amorphous InGaZnO4 of low density (5.53 g/cm³), O atom (bonded to 2 Ga and 1 Zn; 2.94 Å from the defect) at an O vacancy holding one H (charge +1; as H on metal; the missing O was bonded to 1 In and 2 Ga; nearest metals Ga at 1.8 Å, Ga at 1.8 Å, In at 2.2 Å, Zn at 3.4 Å and In at 3.4 Å) by r2SCAN (remark: not checked against measurements; a learned potential made the glass; without the cell's charged background, about 0.2 eV higher per unit of positive charge; with the core hole its sign may differ) -> initial-state O 1s binding-energy shift (relative to its element's mean in the defect-free film) 0.36 eV, initial-state O 1s binding-energy shift (relative to the same atom without the defect) 0.22 eV